DFT results

## gas-phase dissociative electron attachment e⁻ + Rh(MeCp)(CO)2 → Rh(CO)2 + MeCp⁻
PBE0-D3(BJ)//ωB97X-D3(BJ) results
remark: not checked against measurements
thermochemical reaction threshold ΔE(0 K): 2.10 eV

## gas-phase dissociative ionization e⁻ + (SiMe2OMe)2O → CH3OSi(CH3)2OSi(CH3)2OCH2⁺ (rearranged) + H + 2 e⁻, parent molecule: 1,3-dimethoxytetramethyldisiloxane
B2GP-PLYP-D3(BJ)//ωB97X-D3(BJ) results
remark: not checked against measurements
thermochemical reaction threshold ΔE(0 K): 9.74 eV

## gas-phase reaction HfCl2(NH2)2 → HfCl(NH2)2 + Cl
a collision-limit estimate on PBE0-D3(BJ) results
remark: not checked against measurements
log10(k∞,max/s⁻¹) at 200 °C: -39.7
log10(k∞,max/s⁻¹) at 300 °C: -29.9
log10(k∞,max/s⁻¹) at 400 °C: -23.0

## amorphous In-Ga-Zn oxide (In:Ga:Zn = 4:1:1), O atom (bonded to 3 In and 1 Zn; 2.51 Å from the defect) at interstitial H (charge +1; as a hydroxyl; nearest metals In at 2.3 Å, In at 2.6 Å, Zn at 2.6 Å, In at 2.6 Å and In at 2.8 Å)
DFT (r2SCAN) results
remark: such values missed their lab check; a learned potential made the glass
¹⁷O quadrupolar coupling constant C_Q: 2.34 MHz
EFG asymmetry parameter η: 0.82

## polar orthorhombic (Pca21) HfO2 with Ba on 3.12% of the cation sites and compensating vacancies on 1.56% of the O sites, film orientation (001), biaxial strain 0%, one Hf31BaO63 SQS, switching path: uniform, via Pbcm, oxygen through the cation planes
DFT-PBEsol results
remark: the same calculation in r2SCAN+rVV10 missed its lab check; real films switch at far lower fields
theoretical intrinsic coercivity from the steepest slope of the polarization-reversal path, forward: 20.4 MV/cm
intrinsic coercive field from the maximum slope of the switching path, backward: 18.8 MV/cm

## clean GaN(10-10), reaction NH2N(CH3)2(g) → NH2* + N(CH3)2* (dissociative adsorption; NH2 goes to the N atom and N(CH3)2 to the Ga atom) at two top atoms that surface each other across a trough (bare Ga and bare N), 1.32 nm² cell
transition-state theory on RPBE//r²SCAN+rVV10 results
remark: r2SCAN+rVV10 missed its lab check on barriers
log10 r (r in s⁻¹ per free site), from the gas phase at 1 Torr and 700 °C: -5.1
log10 r (r in s⁻¹ per free site), from the gas phase at 1 Torr and 900 °C: -3.9
log10 r (r in s⁻¹ per free site), from the gas phase at 1 Torr and 1100 °C: -3.0
log10 of the surface reaction rate constant in s⁻¹, starting from the adsorbed state, at 700 °C: 3.5
log10 of the surface reaction rate constant in s⁻¹, starting from the adsorbed state, at 900 °C: 5.4
log10 of the surface reaction rate constant in s⁻¹, starting from the adsorbed state, at 1100 °C: 6.8

## interstitial H in amorphous In-Ga-Zn oxide (In:Ga:Zn = 4:2:3), Fermi level at the conduction band minimum, against ½H2
HISS results
remark: a learned potential made the glass; not checked against measurements
sample-to-sample standard deviation of the lowest-energy-site formation energy, charge state +1: 0.18 eV
standard deviation among samples of the energy of formation at the energetically most favourable site for charge -1, considering only hydridic H at charge -1: 0.40 eV

## methylated amorphous SiO2 (a model of SiOCH), with 2.8 Si-CH3 and 1.4 OH per nm², carrying the product of O-H* + Ru(cymene)(chd) → O-Ru(cymene)(chd·H)*, H2 adsorbed, slab cell with a surface area of 1.45 nm²
transition-state theory on HSE06-D3(BJ)//r²SCAN+rVV10 results
remark: not checked against measurements; one patch of a glass that a learned potential made; the slab may have a lower form
molecular desorption activation energy from the local Arrhenius slope at 250 °C: 0.00 eV
150 °C rate constant for desorption as the intact molecule, as log10(k/s⁻¹): 12.8
250 °C rate constant for desorption as the intact molecule, as log10(k/s⁻¹): 12.9
350 °C rate constant for desorption as the intact molecule, as log10(k/s⁻¹): 12.9
450 °C rate constant for desorption as the intact molecule, as log10(k/s⁻¹): 12.8

## free pair of neutral hydrogen and bromine atoms, lowest-energy state found, with respect to the isolated atoms
scalar-relativistic CCSD(T) results
remark: not checked against measurements
potential energy of interaction with the atoms 0.6 Å apart: 47.65 eV
potential energy of interaction with the atoms 0.7 Å apart: 26.21 eV
potential energy of interaction with the atoms 0.8 Å apart: 13.27 eV
potential energy of interaction with the atoms 0.9 Å apart: 5.499 eV
potential energy of interaction with the atoms 1 Å apart: 0.908 eV
potential energy of interaction with the atoms 1.1 Å apart: -1.725 eV

## Mo2RuB2 (No. 58), r2SCAN-relaxed structure, c < a < b
LAK + Boltzmann transport with a constant relaxation time results
remark: the same calculation in r2SCAN missed its lab check on Hall coefficients for a constant mean free path; the mean Hall coefficient's sign depends on the scattering that is assumed; so anisotropic that a polycrystal's value can lie far from the mean
initial slope dρ_H/dB of the ordinary Hall resistivity for B ∥ a at 295 K (negative if electron-like): -2.43 ×10⁻¹⁰ m³/C
low-field Hall coefficient R_0 for H ∥ b at T = 295 K: -0.222 ×10⁻¹⁰ m³/C
low-field ordinary R_H (295 K, H ∥ c): 0.391 ×10⁻¹⁰ m³/C
ordinary ⟨R_H⟩ (295 K, B → 0, orientation average): -0.754 ×10⁻¹⁰ m³/C

## transition state for H penetration into the Si-terminated NiSi2(111) surface, hydrogen coverage 2.0 nm⁻², connecting the most favorable sites on the surface and at most 2.58 Å beneath it
rev-vdW-DF2 results
vibrational wavenumber of H in the frozen host (lower of two modes normal to the path): 706 1/cm
vibrational wavenumber of H in the frozen host (upper of two modes normal to the path): 1396 1/cm

## W(110) (clean surface), C atom (bonded to H, N and C) of intact adsorbed pyridine, adsorbed at an areal density of 0.88/nm²
PBEsol ΔSCF on r²SCAN+rVV10 geometries results
remark: not checked against measurements
core-level C 1s binding-energy shift (relative to C bonded to H, N and C in gaseous pyridine, after adding the adsorbate-free surface's work function): -1.22 eV

## ZnO (P63mc) at a doping level of 2.6×10²¹ cm⁻³ (6.25% substitution of Zn by Nb), regularly spaced neutral dopants, constrained to the pristine r2SCAN cell, no SO coupling
TASK on r²SCAN geometries results
remark: the same calculation in HSE06 missed its lab check
calculated doped-minus-undoped band gap difference using the host-like band edges: -0.120 eV

## amorphous mixed oxide of indium, gallium and zinc in the atomic proportions 5:1:6, Zn atom (neighbours O at 1.90, 1.93 and 1.93 Å; H at 1.71 Å; nearest metal In at 2.95 Å; 1.71 Å from the defect) at an O vacancy holding one H (charge -1; as H on metal; the missing O was bonded to 2 In and 2 Zn; nearest metals Zn at 1.9 Å, In at 2.1 Å, In at 2.1 Å, Zn at 2.5 Å and In at 3.2 Å)
r²SCAN ΔSCF results
remark: not checked against measurements; a learned potential made the glass; it may ionize in a larger cell; metals trap two of the electrons, and in HSE06 such forms are almost never as stable as charge +1; without the cell's charged background, about 0.2 eV higher per unit of positive charge
E_B(Zn 2p) − ⟨E_B(Zn 2p, defect-free film)⟩: 0.35 eV

## bare Mo(110) slab, inhibitor layer of phenylphosphonic acid (bound by PhPO3H2 → PC6H6O3* + ½ H2), slab cell with a surface area of 1.54 nm²
rev-vdW-DF2//r²SCAN+rVV10 results
remark: r2SCAN+rVV10 missed its lab check on layers' densities and losses
maximum coverage before sites run out or added molecules gain over 2.0 eV less than the first: 2.0 molecules per nm²

## amorphous mixed oxide of indium, gallium and zinc in the atomic proportions 2:1:2, Ga atom (bonded to 5 O; 3.69 Å from the defect) at interstitial H (charge -1; as H on metal; nearest metals Zn at 1.5 Å, Zn at 1.9 Å, Zn at 2.3 Å, In at 2.7 Å and Zn at 3.3 Å)
HSE06 on r²SCAN geometries results
remark: such values missed their lab check; a learned potential made the glass; usually not the lowest form at this charge; includes a lasting rearrangement of the glass
nuclear quadrupole coupling constant C_Q of ⁷¹Ga: -12.1 MHz

## L21 LuAu2In, r2SCAN-optimized geometry
r²SCAN + Boltzmann transport with a constant mean free path results
remark: not checked against measurements
orbital contribution to the transverse MR ratio (3-axis avg., B·λ = 100 T·nm): 2.0 %
orbital contribution to the transverse MR ratio (3-axis avg., B·λ = 1000 T·nm): 47 %
longitudinal Lorentz-force magnetoresistance Δρ/ρ_0 (three-axis mean, B × mean free path = 100 T nm): 1.5 %
longitudinal Lorentz-force magnetoresistance Δρ/ρ_0 (three-axis mean, B × mean free path = 1000 T nm): 20 %

## supported cluster of 6 palladium atoms on bare β-Mo2N(001), lowest-energy isomer identified, without surface reaction
DFT-PBEsol results
remark: the same calculation in r2SCAN+rVV10 missed its lab check
cluster binding energy per atom vs. separated adatoms on the surface (positive = bound): -0.08 eV
energy cost of splitting off one atom as an isolated adatom: -0.68 eV
E_form per atom (vs. bulk metal): 0.06 eV
cohesive energy per atom of the adsorbed cluster, including its bonding to the surface, vs. free atoms (positive = bound): 4.39 eV
fragmentation energy into adsorbed clusters of 3 and 3 atoms: 0.66 eV

## a shorted capacitor of tetragonal (P4mm) PbTiO3 (001) between Cr(001) electrodes, 17 cation planes thick, ending in PbO, bcc Cr strained to fit the film, abrupt single-domain model
r²SCAN+rVV10 results
remark: not checked against measurements; carriers spilled into the film in r2SCAN+rVV10, so barriers and fields reflect a pinned band edge, not the interface
P_z(film center)/P_z(bulk): 101 %

## OH on Se's site in free-standing monolayer PdSe2 (pentagonal)
hybrid DFT (HSE06) results
remark: such values missed their lab check
donor level (+1/0) above E_v: 0.29 eV
donor level (+1/0) below E_c: 1.92 eV
defect level ε(+1/0) with respect to the vacuum level: -5.68 eV
acceptor level (0/-1) above E_v: 1.37 eV
acceptor level (0/-1) below E_c: 0.84 eV
defect level ε(0/-1) with respect to the vacuum level: -4.61 eV

## the aqueous cleavage of the Si-O bond of Si(OH)2F-OSiH3 (a cluster model of SiO2) by H3PO4 with H3O⁺, 3 further explicit waters, etchant at 1 mol/L, its parts already together, associative path
ωB97M-V/C-PCM//B3LYP-D4 results
remark: this method missed its lab check
free energy of activation ΔG_act (25 °C, max. rise from reactants or any prior minimum): 67.1 kJ/mol
log10 of the Eyring rate constant per bond (s⁻¹) at 25 °C and 1 M preassociated etchant: 1.0

## gaseous Te(CF3)2⁻, doublet, anion of: bis(trifluoromethyl)tellurium
ωB97X-D3(BJ) results
Te–C distance (center to ligand): 2.327 Å
θ(C–Te–C): 146 °

## amorphous ternary oxide containing indium and zinc in a mole ratio of 5 to 1, In atom (bonded to 5 O at 2.02 to 2.29 Å), quenched sample no. 2, free of defects
r²SCAN with semicore states results
remark: such values missed their lab check, which had only other elements; a learned potential made the glass
¹¹⁵In nuclear quadrupole coupling constant (C_Q): -441 MHz

## F-doped silicon oxide (SiOF) with 7 at.% F (amorphous Si36F8O68 model), one Ar atom, at one supercell's bottleneck, ringed by 8 Si and 8 O atoms and centred 2.44 Å from the nearest atom of the empty host, with a closest Ar–O contact of 2.76 Å
PBE0-D3(BJ) on r²SCAN+rVV10 geometries results
remark: not checked against measurements; the glass is a bond-switching model
gas permeation barrier, taken as the maximum insertion energy along the easiest path through the glass with respect to the free gas: 0.55 eV
overall diffusion barrier along the optimal minimum-energy path (MEP) through the glass, referenced to the lowest-energy site: 0.78 eV